DFT results

crystal & symmetry & system & method & distance from Fe to Sb (the 4 nearest Sb) [Å] & stretching force constant between Fe and Sb (the 4 nearest Sb) [eV/Å²] \\
\hline
zinc-blende GaSb & F4̄3m & Fe_Ga center, charge -1, 4 unpaired electrons & r²SCAN & 2.60 & 5.1 \\